Simulation summary

monoclinic KPb₅ScO₁₂(101) in #12 by band alignment in G0W0 (on r2SCAN's bands) => E_vac − E_VBM (G0W0, lowest-energy surface) 7.57 eV, electron affinity from one-shot GW 5.45 eV
orthorhombic ScAlN₂(100) in #33 by band alignment in G0W0 (on r2SCAN's bands) => E_vac − E_VBM (G0W0, lowest-energy surface) 5.64 eV, electron affinity from one-shot GW 0.89 eV
monoclinic Cs₃BaSrBiO₆(001) in #5 by G0W0@r2SCAN, with the vacuum from r2SCAN (remark: about 1.4 eV more on a face of like energy) => E_vac − E_VBM (G0W0, lowest-energy surface) 3.02 eV, electron affinity from one-shot GW -0.40 eV
monoclinic Ge₄Se₇F₂(001) in #5 by band alignment in G0W0 (on r2SCAN's bands) => E_vac − E_VBM (G0W0, lowest-energy surface) 8.13 eV, electron affinity from one-shot GW 5.16 eV
RbK2Ta(O2)4 in I-42m, (101) surface by band alignment in G0W0 (on r2SCAN's bands) (remark: about 1.9 eV more on a face of like energy) => E_vac − E_VBM (G0W0, lowest-energy surface) 6.17 eV, electron affinity from one-shot GW -0.67 eV
rhombohedral NaBa₆Nb(BO₃)₆(32̄1̄2) in #148 by band alignment in G0W0 (on r2SCAN's bands) (remark: about 1.8 eV less on a face of like energy) => E_vac − E_VBM (G0W0, lowest-energy surface) 7.42 eV, depth of the G0W0 conduction band minimum below the vacuum level at the most stable surface 1.98 eV
trigonal Ba₂SF₂(0001) in #164 by band alignment in G0W0 (on r2SCAN's bands) => E_vac − E_VBM (G0W0, lowest-energy surface) 5.91 eV, depth of the G0W0 conduction band minimum below the vacuum level at the most stable surface 0.35 eV
Cs6HfTeF8 in Fm-3m, (110) surface by band alignment in G0W0 (on r2SCAN's bands) (remark: about 1.5 eV more on a face of like energy; the crystal distorts in a learned potential) => E_vac − E_VBM (G0W0, lowest-energy surface) 3.31 eV, electron affinity from one-shot GW -0.99 eV
monoclinic Li₂(NH₃)Te(001) in #12 by band alignment in G0W0 (on r2SCAN's bands) => E_vac − E_VBM (G0W0, lowest-energy surface) 3.77 eV, electron affinity from one-shot GW -0.38 eV
orthorhombic SnGeS₄(010) in #50 by band alignment in G0W0 (on r2SCAN's bands) => E_vac − E_VBM (G0W0, lowest-energy surface) 7.15 eV, electron affinity from one-shot GW 4.66 eV
monoclinic Ba₁₂Ga₃AlTe₂O₂₄(001) in #6 by band alignment in G0W0 (on r2SCAN's bands) => E_vac − E_VBM (G0W0, lowest-energy surface) 4.57 eV, electron affinity from one-shot GW -0.08 eV
rhombohedral LaY₂O₃(OH)Se(0001) in #166 by band alignment in G0W0 (on r2SCAN's bands) => E_vac − E_VBM (G0W0, lowest-energy surface) 3.58 eV, electron affinity from one-shot GW -0.69 eV
monoclinic Sr₆TiSi₅O₁₈(101̄) in #5 by band alignment in G0W0 (on r2SCAN's bands) => E_vac − E_VBM (G0W0, lowest-energy surface) 9.07 eV, depth of the G0W0 conduction band minimum below the vacuum level at the most stable surface 1.46 eV
CsBa3(CN2)(N3)F4 in Cmme, (001) surface by band alignment in G0W0 (on r2SCAN's bands) => E_vac − E_VBM (G0W0, lowest-energy surface) 3.39 eV, electron affinity from one-shot GW -2.23 eV
trigonal TiSi₂N₄(0001) in #164 by band alignment in G0W0 (on r2SCAN's bands) => E_vac − E_VBM (G0W0, lowest-energy surface) 6.80 eV, electron affinity from one-shot GW 5.11 eV
orthorhombic Ba₂LaAlO₅(111) in #69 by band alignment in G0W0 (on r2SCAN's bands) (remark: the crystal distorts in a learned potential) => E_vac − E_VBM (G0W0, lowest-energy surface) 5.47 eV, electron affinity from one-shot GW 0.41 eV
orthorhombic Sr₄ScAlO₆Cl₂(001) in #51 by band alignment in G0W0 (on r2SCAN's bands) => E_vac − E_VBM (G0W0, lowest-energy surface) 7.43 eV, depth of the G0W0 conduction band minimum below the vacuum level at the most stable surface 1.08 eV
trigonal K₂BaO₂(0001) in #164 by band alignment in G0W0 (on r2SCAN's bands) => E_vac − E_VBM (G0W0, lowest-energy surface) 2.68 eV, electron affinity from one-shot GW -1.53 eV
monoclinic Ge₂SeS₃(010) in #13 by band alignment in G0W0 (on r2SCAN's bands) => E_vac − E_VBM (G0W0, lowest-energy surface) 6.58 eV, electron affinity from one-shot GW 4.49 eV
monoclinic LiAlSi₂N₄(010) in #7 by band alignment in G0W0 (on r2SCAN's bands) => E_vac − E_VBM (G0W0, lowest-energy surface) 7.45 eV, depth of the G0W0 conduction band minimum below the vacuum level at the most stable surface 0.62 eV
triclinic Ca₂Y₂HfSi₃O₁₃(001) in #2 by band alignment in G0W0 (on r2SCAN's bands) => E_vac − E_VBM (G0W0, lowest-energy surface) 6.61 eV, depth of the G0W0 conduction band minimum below the vacuum level at the most stable surface -0.04 eV
Ba2HfO4 in I4/mmm, (001) surface by band alignment in G0W0 (on r2SCAN's bands) => E_vac − E_VBM (G0W0, lowest-energy surface) 5.09 eV, electron affinity from one-shot GW -0.23 eV
trigonal K₂Zr(PO₄)₂(0001) in #147 by band alignment in G0W0 (on r2SCAN's bands) => E_vac − E_VBM (G0W0, lowest-energy surface) 7.81 eV, depth of the G0W0 conduction band minimum below the vacuum level at the most stable surface -0.43 eV
tetragonal thallium(I) pertechnetate(101) in #88 by band alignment in G0W0 (on r2SCAN's bands) => E_vac − E_VBM (G0W0, lowest-energy surface) 7.25 eV, electron affinity from one-shot GW 3.24 eV
tetragonal calcium yttrium aluminate(100) in #107 by G0W0@r2SCAN, with the vacuum from r2SCAN (remark: about 0.7 eV more on a face of like energy) => E_vac − E_VBM (G0W0, lowest-energy surface) 6.46 eV, depth of the G0W0 conduction band minimum below the vacuum level at the most stable surface 0.37 eV
tetragonal BiMgSbO₆(110) in #102 by band alignment in G0W0 (on r2SCAN's bands) => E_vac − E_VBM (G0W0, lowest-energy surface) 9.22 eV, electron affinity from one-shot GW 7.04 eV
tetragonal Ba₁₂SrO₆(O₂)₇(001) in #139 by G0W0@r2SCAN, with the vacuum from r2SCAN (remark: from the mean of two faces 1.0 eV apart; the crystal distorts in a learned potential) => E_vac − E_VBM (G0W0, lowest-energy surface) 4.44 eV, electron affinity from one-shot GW 0.86 eV
calcite calcium carbonate(101̄4) by band alignment in G0W0 (on r2SCAN's bands) => E_vac − E_VBM (G0W0, lowest-energy surface) 8.63 eV, depth of the G0W0 conduction band minimum below the vacuum level at the most stable surface -0.23 eV
Sn3GeS8 in P-4, (110) surface by band alignment in G0W0 (on r2SCAN's bands) (remark: from the mean of two faces 0.5 eV apart) => E_vac − E_VBM (G0W0, lowest-energy surface) 7.80 eV, electron affinity from one-shot GW 4.44 eV
triclinic Ge₉Se₁₆F₄(001) in #1 by band alignment in G0W0 (on r2SCAN's bands) (remark: from the mean of two unlike faces) => E_vac − E_VBM (G0W0, lowest-energy surface) 7.80 eV, electron affinity from one-shot GW 4.82 eV
Ba3Sr(O2)4 in C2/m, (001) surface by band alignment in G0W0 (on r2SCAN's bands) (remark: the crystal distorts in a learned potential) => E_vac − E_VBM (G0W0, lowest-energy surface) 6.31 eV, depth of the G0W0 conduction band minimum below the vacuum level at the most stable surface 1.37 eV
triclinic Mg₃HfBe₂B₂₆(100) in #2 by band alignment in G0W0 (on r2SCAN's bands) => E_vac − E_VBM (G0W0, lowest-energy surface) 5.09 eV, electron affinity from one-shot GW 4.00 eV